According to ωB97X-D3(BJ), gaseous IrH2(CH2CHCH2)(CO)3 has a dipole moment of 1.55 D. According to ωB97M-V without VV10//ωB97X-D3(BJ), gaseous Cr(CO)4(CNMe) (name: tetracarbonyl(methyl isocyanide)chromium) has a dipole moment of 7.02 D. At the ωB97X-D3(BJ) level, gaseous Nb(NH2)F4 shows a dipole moment of 2.49 D.